Computed values

Q: What does r2SCAN give for the Mn-Ru-Pd-Pt compound Mn₂RuPd₄Pt₅ in Cmmm?
A: The net moment is 1.2 μB per atom.

Q: What does r2SCAN give for the K-Ni compound KNi₅ in P6/mmm?
A: The net moment is 0.6 μB per atom.

Task: estimate the PBEsol result for Na2LiAlH6 in Fm-3m.
Answer: net moment 0.0 μB per atom

Q: What does r2SCAN give for the La-Ni-In compound La₂Ni₂In in Pbam?
A: The net moment is 0.0 μB per atom.